Computed values

## palladium in platinum at 700 K
DFT-r2SCAN results
segregation energy at the most favourable site: -0.053 eV
solute-induced volume change ΔV per solute atom: -0.528 Å3

## fluorite CaF2(110) on top of perovskite GdScO3(100)
r2SCAN+rVV10 with HSE06 band edges results
remark: 4f levels left out
band offset VBM(CaF2) − VBM(GdScO3): -3.24 eV
band offset CBM(CaF2) − CBM(GdScO3): -0.0285 eV

## trigonal Ti3O(10-10)/orthorhombic AlGaN2(010) [wurtzite (10-10)] stack
r2SCAN+rVV10 with HSE06 band edges results
remark: this method failed a lab check: a barrier's change between two metals on one substrate
electron barrier height: 1.18 eV
hole barrier height: 3.21 eV

## tetragonal Zr2Si(101) on a hexagonal AlN(10-10) substrate
r2SCAN+rVV10 results
shortest film–substrate distance: 2.12 Å
interface dipole potential: -0.380 eV

## R-3m Ba2NF(0001) on Fm-3m PbF2(111)
r2SCAN+rVV10 results
interface separation energy: 0.717 J/m²
shortest film–substrate distance: 2.34 Å
interface dipole potential: -0.483 eV

## Hf2NiGa3 [Cm]
DFT-r2SCAN results
remark: the crystal is unstable
−ΔE for reaction with Mg(s): 0.60 eV per Mg atom

## triclinic Ca2V2O7(101) on top of monoclinic Nb2O5(111)
r2SCAN+rVV10 with HSE06 band edges results
band offset VBM(Ca2V2O7) − VBM(Nb2O5): -0.172 eV
band offset CBM(Ca2V2O7) − CBM(Nb2O5): 0.232 eV

## Al0.1875Ga0.8125N/Al0.75Ga0.25N on Al0.1875Ga0.8125N(10−10)
HSE06 with spin–orbit coupling results
remark: this method failed a lab check: barrier for holes
band offset VBM(Al0.1875Ga0.8125N) − VBM(Al0.75Ga0.25N): 0.429 eV

## MAX-phase Ti2AlN(0001) on a C49 ZrSi2(010) substrate
r2SCAN+rVV10 results
interface separation energy: 5.38 J/m²
shortest film–substrate distance: 2.56 Å
V_CPD: -0.521 eV

## rhombohedral CuInO2(01-12) on a tetragonal MgH2(110) substrate
r2SCAN+rVV10 results
interface separation energy: 0.948 J/m²
shortest film–substrate distance: 1.86 Å
interface dipole potential: 0.0537 eV

## tetragonal HfSiS(001)/orthorhombic SrBi2Ta2O9(100) stack
r2SCAN+rVV10 with HSE06 band edges results
remark: this method failed a lab check: a barrier's change between two metals on one substrate
electron barrier height: 0.342 eV
hole barrier height: 3.39 eV

## AuCu/amorphous ZrO2 gate stack
DFT-r2SCAN results
remark: a learned potential made the glass
work function of the separated electrode: 4.57 eV
work of adhesion Wad for rigid separation: 0.920 J/m²